DFT results

## elpasolite K2NaAlF6, (110) surface plane, slab thickness = 8.6 Å
r²SCAN results
conduction band minimum below the vacuum level: 1.58 eV